Computed values

compound	space group	case	functional	remark	result
TlLu₃C	Pm3̄m, #221	r2SCAN lattice parameters and atomic positions	r²SCAN with spin–orbit coupling + Boltzmann transport with a constant mean free path	the same calculation in r2SCAN missed its lab check; its Fermi surface is small, so slight doping could change this greatly	Hall carrier concentration n_H at 295 K (from the magnitude of the mean R_H) 0.0196 ×10²² cm⁻³; Hall mobility at 295 K divided by the mean free path in nm 9.11 cm²/(V s)
fluorinated α-Al₂O₃(0001), θ(F) = 15.3 nm⁻²	-	ligand transfer F* + HBr → Br* + HF, which hands Br to a top Al atom (originally bonded to 3 O and 3 F), surface area of 1.37 nm² per cell	ωB97M-V//r²SCAN+rVV10	r2SCAN+rVV10 missed its lab check on barriers; a lower path may exist	E(TS) − E(adsorbed state) 3.49 eV; transition-state energy relative to the separated reactants 3.34 eV; E_TS − E_intermediate for the reverse step 2.15 eV; E_a,overall (largest rise from any state to a later one, incl. desorption) 3.49 eV